Calculated properties

crystal	system	theory	remark	thermochemical threshold energy at 0 K [eV]
gas-phase ion-pair formation e⁻ + AlMe(NiPr2) → Al(NiPr2)⁺ + CH3⁻ + e⁻	-	r2SCAN-D4//ωB97X-D3(BJ)	not checked against measurements	9.00
gas-phase electron-impact dissociative ionization e + AlH2F → AlHF⁺ + H + 2e	-	B2GP-PLYP-D3(BJ)//ωB97X-D3(BJ)	not checked against measurements	11.23
gas-phase dissociative electron attachment e⁻ + Ru(chd)(CO) → Ru(chd)⁻ + CO	chd: 1,3-cyclohexadiene	r2SCAN-D4//ωB97X-D3(BJ)	not checked against measurements	2.18
MoOCl(OH) + O⁻ channel of DEA to gaseous MoO2Cl(OH)	-	PBE0-D3(BJ)//ωB97X-D3(BJ)	not checked against measurements	4.71
gas-phase dissociative ionization e⁻ + Sn(hmds) → Sn + hmds⁺ (rearranged) + 2 e⁻	hmds: bis(trimethylsilyl)amido	r2SCAN-D4//ωB97X-D3(BJ)	not checked against measurements; an atom's spin-orbit lowering may be too small	8.88
gas-phase dissociative ionization e⁻ + ZrF(NMe2)2 → ZrF(NMe2) + NMe2⁺ + 2 e⁻	-	r2SCAN-D4//ωB97X-D3(BJ)	not checked against measurements; a ground state's spin is unsure; the ion is taken intact, though it has a lower isomer	12.47
the gas-phase dissociative ionization e⁻ + TiPhCl3 → TiCl3⁺ + Ph + 2 e⁻	-	r2SCAN-D4//ωB97X-D3(BJ)	not checked against measurements	11.38
gas-phase dissociative ionization e⁻ + SiH(NHtBu) → Si(NHtBu)⁺ + H + 2 e⁻	-	CCSD(T)//ωB97X-D3(BJ)	not checked against measurements	9.50
SiH(NCO) + H⁻ channel of DEA to gaseous SiH2(NCO)	-	r2SCAN-D4//ωB97X-D3(BJ)	not checked against measurements	2.08
gas-phase dissociative electron attachment e⁻ + AlPhCl → AlCl + Ph⁻	-	r2SCAN-D4//ωB97X-D3(BJ)	not checked against measurements	1.14
SiClI2 + H⁻ channel of DEA to gaseous SiHClI2	-	ωB97M-V//ωB97X-D3(BJ)	not checked against measurements	2.90
gas-phase dissociative electron attachment e⁻ + HfCpBr2 → HfCpBr + Br⁻	-	r2SCAN-D4//ωB97X-D3(BJ)	not checked against measurements; a ground state's spin is unsure	1.40